Computed values

PBEsol ΔSCF on r²SCAN+rVV10 geometries predicts that a Zn atom (in CH3Zn; bonded to C, and to 2 O of the surface) of the adsorbed product of the step O-H* + ZnMe2 → O-ZnMe* + CH4 on hydroxylated wz-ZnO(0001) (5.6 μ-OH nm⁻²) (areal coverage of 0.92 per square nanometer) (remark: not checked against measurements; the slab has an unscreened polarization field; the product may have lower forms) has a core-level Zn 2p3/2 binding-energy shift (relative to Zn bonded to 2 C in gaseous ZnMe2) of -3.82 eV.